First-principles data

formula	space group	method	quadrupole coupling size (Cu) [MHz]	highest NQR line (Cu) [MHz]
orthorhombic NpCuCsTe3	Cmcm	r2SCAN+rVV10	1.99	0.996